With OFR2, we obtain for ScZrIn in I4mm a volume of 22.4 Å³ per atom.
Calculations on Mg5ScPd3Zn3 in Imm2 with HSE06 yield a density of states within about 0.4 eV of the Fermi level of 0.323 states/eV per atom.
Calculations on intermetallic BaPdInZn2 in I4mm, No. 107 with SevenNet-l3i5 (machine-learned potential) (remark: without LO-TO splitting) yield a top optical phonon of 170 cm⁻¹.
When GeBi2Te4 (R-3m) at ambient pressure is measured, the band gap is 0.18 eV. Calculations on GeBi2Te4 in R-3m, No. 166 (at p = 1.5 GPa) with HSE06 yield a calculated smallest direct gap of 0.891 eV.